Simulation summary

rev-vdW-DF2 predicts that Mo(cyclo[CCHCHCHCH]) adsorbed on Mo/Si-terminated tetragonal MoSi2(110) has a d(Mo_ads–Si_surf), shortest of 2.36 Å, a minimum Mo(ads)-Mo(surf) bond distance of 2.71 Å, a d(C_ads–Mo_surf), shortest of 2.18 Å, a longest Mo-C bond length in the adsorbate of 2.39 Å and a longest intra-adsorbate C-C bond length of 1.46 Å.
rev-vdW-DF2 predicts that Mo(N(CH₃)₂)4 adsorbed on a (110)-oriented, silicon-terminated Mo₅Si₃ substrate (remark: some starts fell apart, so it may be short-lived) has a d(Mo_ads–Si_surf), shortest of 2.33 Å, a d(N_ads–Si_surf), shortest of 1.90 Å, a longest Mo-N bond length in the adsorbate of 2.35 Å and a longest C-N bond length in the adsorbate of 1.48 Å.